compound, symmetry, method, result
aluminum tantalate, Cmmm, WC, computed energy gap 2.0 eV
K2ThAu2Te4, C2/m, PET-MAD-S 1.6 (machine-learned potential), softest optical mode frequency at q = 0 (negative if unstable) 21.63 1/cm